DFT results

According to PBEsol on HSE06 geometries, a defect pair of fluorine substituting for oxygen and fluorine substituting for oxygen in low quartz (silica) (charge +1, spin 1/2, about C1 symmetry, nucleus: F with 2 Si at 1.68 to 1.86 Å, part of the defect, 4.56 Å from the atom with the most spin) (remark: this charge is never the stable one) has a spin-up minus spin-down electron count in the atom's Voronoi cell of 0.001 electrons.